{"formula": "the reaction W(CH3)3* → W(CH3)2* + CH3* on W(110)", "xc": "rev-vdW-DF2", "remark": "this method missed its lab check", "barrier height from the adsorbed reactant to the transition state [eV]": 0.19}
{"formula": "amorphous multicomponent oxide with In, Ga and Zn cations in a mole ratio of 2:1:2", "case": "O atom (bonded to 2 Ga and 2 Zn; 3.40 Å from the defect) at interstitial H (charge -1; as H on metal; nearest metals Zn at 1.8 Å, In at 1.8 Å, Zn at 3.0 Å, Ga at 3.0 Å and In at 3.0 Å)", "xc": "LAK on r2SCAN geometries", "remark": "such values missed their lab check; a learned potential made the glass; usually not the lowest form at this charge; includes a lasting rearrangement of the glass", "¹⁷O quadrupole coupling C_Q (eQV_zz/h) [MHz]": -3.02}
{"formula": "6-cation-layer unsupported (001) slab of anatase TiO2 (space group I41/amd)", "case": "3 adsorbed HCl per face in a 2×2 cell (57 Å²)", "xc": "PBEsol on r2SCAN+rVV10 geometries", "remark": "not checked against measurements", "surface energy (mean of both faces, relative to the crystal and free HCl at 0 K) [J m-2]": 0.01, "total-energy change on adsorption per HCl added to the pristine slab (negative if stabilizing) [eV]": -1.295}
{"formula": "one excess Mo atom in amorphous carbon hydrogenated to 36 at.% H", "case": "most stable site in each amorphous cell, cell-averaged", "xc": "DFT-r2SCAN", "remark": "not checked against measurements; the glass is a bond-switching model; an electronic state is unsure", "donor level (+/0) above Ev [eV]": 0.00}
{"formula": "cleavage of the PCl(NCO)–Cl bond in gas-phase PCl2(NCO)", "xc": "ωB97M-V//ωB97X-D3(BJ)", "remark": "not checked against measurements", "bond dissociation energy D_0 [eV]": 3.33}
{"formula": "reaction of H2O2 with GeF3–OGe(OH)3 (model compound for GeO2) in water that cleaves the Ge–O linkage but not the reagent's O–O bond", "case": "plus 3 explicit H2O, etchant conc. 1 M, proceeding associatively", "xc": "B3LYP-D4/C-PCM", "remark": "this method missed its lab check", "rise in G at 25 °C evaluated between the same two points as the ωB97M-V barrier [kJ mol⁻¹]": 31.9}
{"formula": "Al2O3 on GaAs(001) with As termination", "case": "As atom (bonded to 1 H at 1.52 Å, 2 Ga at 2.44 to 2.48 Å and 1 Al at 2.79 Å; 1.0 Å into the GaAs from the interface) in a stack", "xc": "HSE06 ΔSCF", "remark": "atoms' shifts narrowly missed their lab check; one small model of the interface", "EB − ⟨EB⟩ for As 3d (average taken inside the GaAs) [eV]": -0.01}
{"formula": "AlN", "sg": "P63mc", "case": "I2 stacking fault on (0001), under 3% compressive strain along the plane's normal, counting the work against that constant stress, repeated every 48 Å", "xc": "TASK on r2SCAN geometries", "remark": "not checked against measurements", "calculated decrease in band gap [eV]": 1.015, "valence band maximum relative to that of the perfect crystal [eV]": 0.117, "ΔEc relative to the perfect crystal (positive = higher in energy) [eV]": -0.898}
{"formula": "amorphous In-Ga-Zn oxide (In:Ga:Zn = 3:1:1)", "case": "O atom (bonded to 4 In; 3.55 Å from the defect) at interstitial H (charge +1; as a hydroxyl; nearest metals In at 2.6 Å, In at 2.6 Å, In at 2.8 Å, In at 2.9 Å and In at 3.1 Å)", "xc": "DFT-r2SCAN", "remark": "such values missed their lab check; a learned potential made the glass", "¹⁷O quadrupole coupling C_Q (eQV_zz/h) [MHz]": -3.00, "quadrupolar asymmetry": 0.62}
{"formula": "tantalum trialuminide (Al3Ta)", "sg": "I4/mmm", "case": "point defect Al_i, D0_22 structure", "xc": "PBEsol + defect scattering theory", "remark": "not checked against measurements; only the initial slope, as a whole at.% may add far less; may not be converged with the cell's size; a host atom left its site as it relaxed; spin-orbit coupling would change it", "orientationally averaged specific residual resistivity (dilute limit) [μΩ cm per at.%]": 33.5}
{"formula": "dissociative electron capture by gaseous RuF3Cl to give RuF3 + Cl⁻", "xc": "r2SCAN-D4//ωB97X-D3(BJ)", "remark": "not checked against measurements; a ground state's spin is unsure", "minimum energy thermochemically required for the reaction at 0 K [eV]": -0.65}
{"formula": "gas-phase dissociative ionization e⁻ + CHF2CH2 → CH2=CF2 + H⁺ + 2 e⁻", "case": "parent molecule: 2,2-difluoroethyl radical", "xc": "ωB97M-V//ωB97X-D3(BJ)", "remark": "not checked against measurements", "minimum energy thermochemically required for the reaction at 0 K [eV]": 14.93}